Task: estimate the DFT (PBE) result for the (11-20) trigonal Al$_2$AsP surface (P3m1) (7.9 Å slab).
Answer: ionization potential (IP) 5.66 eV

Q: What does DFT (PBEsol) give for O at the N position (O$_\text{N}$) (site 2 of 4) in orthorhombic Hf$_3$N$_8$Nb$_5$ (Pmm2) (1 in every 16 substituted)?
A: The a-axis length is 3.013 Å, the b-axis lattice constant is 10.98 Å, the unit-cell edge length c is 5.224 Å, the ⟨d⟩ from the doped site to its 6 NNs is 2.253 Å and the volume change per atom is 0.171 %.

Task: estimate the LAK result for cubic AgLi$_3$ (Fm-3m).
Answer: mean density of states in a window of roughly ±0.4 eV centred on E$_F$ 0.332 states/eV per atom

Q: What does DFT (PBE) give for orthorhombic O$_4$SiSn (Fmmm)?
A: The electron effective mass m* is 0.52 m_0.

Task: estimate the DFT (PBEsol) result for the (0001) α-quartz silica surface (5.5 Å slab).
Answer: surface energy 2.34 J/m^2
Experiment gives SiO2 (quartz, P3121) a mean surface energy of 0.78 J/m² (powder).

Task: estimate the DFT (PBEsol) result for a neutral vacancy on the S sublattice (V$_\text{S}$) (site 2 of 3) in triclinic B$_2$K$_3$Na$_3$S$_6$ (P-1) (28-atom simulation cell).
Answer: average outward displacement of the defect's nearest neighbors -0.006 Å and maximum atomic displacement in the host lattice 0.346 Å

Q: What does r2SCAN+rVV10 give for trigonal MgTe$_3$Zn$_2$ (P3m1)?
A: The volume is 29.8 Å³/atom.

Q: What does DFT (LDA) give for Sb at the Mg position (Sb$_\text{Mg}$) in trigonal CdMgTe$_2$ (P3m1) (1 in every 9 substituted) (remark: doubtful: the moment doesn't fit the electron count, so bands are partly filled on this k-mesh)?
A: The total magnetization of the cell is 0.500 Bohr magnetons and the largest single-site spin moment (m$_{max}$) is 0.215 Bohr magnetons.